CuPdHf2(110) surface (P4/mmm, no. 123), 9.2-Å-thick slab by HISS (remark: doubtful: it includes the strain energy of another functional's geometry) => surface formation energy 1.80 J m-2
PtTiBa(100) surface (P4/nmm, no. 129), 11.3-Å-thick slab by HSE06 hybrid DFT (remark: doubtful: it includes the strain energy of another functional's geometry) => surface formation energy 0.97 J m-2
Mo2Al (P-3m1), (10-11) surface, 4.4 Å film by PET-MAD-S 1.6 (machine-learned potential) => surface formation energy 2.69 J m-2
Ag2ClBr(100) surface (Fmm2, no. 42), 16.8-Å-thick slab by AM05 (remark: doubtful: it includes the strain energy of another functional's geometry) => surface formation energy 0.07 J m-2
TiTaMo2 (P4mm), (110) surface, 6.7 Å film by r2SCAN+SOC (remark: doubtful: it includes the strain energy of another functional's geometry) => surface formation energy 2.69 J m-2
La4AuBr5 (C2/m), (010) surface, 4.1 Å film by PET-OMat-S (machine-learned potential) => surface formation energy 0.43 J m-2
NiCaAsN(100) surface (P4/nmm, no. 129), 7.3-Å-thick slab by rVV10 (remark: doubtful: it includes the strain energy of another functional's geometry) => surface formation energy 1.21 J m-2
Na5Cl4Br(110) surface (C2/m, no. 12), 3.8-Å-thick slab by DFT-LDA (remark: doubtful: it includes the strain energy of another functional's geometry) => surface formation energy 0.41 J m-2